Crystal  Symmetry  Theory  Remark  Electron effective mass [m_e]
CdAu2SiSe3Te  Cm, monoclinic  TASK  -  0.14
Pd2SrRaO6  P3m1, trigonal  LDA  -  3.24
GaPdTiLi  F-43m, cubic  BEEF-vdW  -  2.01
copper(I) phosphate (Cu3PO4)  P-3m1, trigonal  LDA  -  0.81
ZnMg3O2S2  Pmm2, orthorhombic  PBEsol  -  0.29
MgSrSe2  R3m, rhombohedral  PBEsol  doubtful  0.18
Ga4NAs2Sb  I-42m, tetragonal  TASK  -  0.07
AgCuGe2N2O2  Pm, monoclinic  r2SCAN+D3(BJ)-ATM  -  0.48
lutetium pyrosilicate (Lu2Si2O7)  Fd-3m, cubic  HLE17  -  0.42
Al2LiAgSe4  I-4, tetragonal  r2SCAN  -  0.21
Zn2NaK3Se4  Cm, monoclinic  r2SCAN  -  0.25
Ti2MgCaO6  R3, rhombohedral  HSE06  -  3.31
HgPbSe2  R3m, rhombohedral  LDA  -  0.42
Al3GaAs2Sb2  P-4m2, tetragonal  SCAN+rVV10  -  0.11
AlInTe3  C2/m, monoclinic  HSE06+D3(BJ)  -  0.33
Sr2ZnO2I2  C2/m  r2SCAN  -  0.35